Simulation summary

Q: What does r2SCAN+rVV10 give for a shorted capacitor of polar (Pca21) Hf0.5Zr0.5O2 (001) between Ta-ended TaN(111) electrodes (8 cation planes thick, ordered alloy, rock-salt TaN strained to fit the film, abrupt single-domain model, polarization counted from cubic fluorite, with 1 O removed for each outermost cation at its top interface, polarized toward the top interface, planes counted from the interface that the polarization points away from) (remark: not checked against measurements; an electrode reconstructed)?
A: The out-of-plane polar cation-anion offset in cation plane 2 is 0.25 Å, the out-of-plane polar cation-anion offset in cation plane 3 is 0.26 Å, the out-of-plane polar cation-anion offset in cation plane 4 is 0.26 Å, the out-of-plane polar cation-anion offset in cation plane 5 is 0.26 Å, the out-of-plane polar cation-anion offset in cation plane 6 is 0.25 Å and the out-of-plane polar cation-anion offset in cation plane 7 is 0.24 Å.